Computed values

Formula  Space group  Functional  Resistivity–mean free path product along the worst axis [×10⁻¹⁶ Ω m²]
AuSnSe<sub>4</sub>  C2/m, monoclinic  r2SCAN+rVV10  135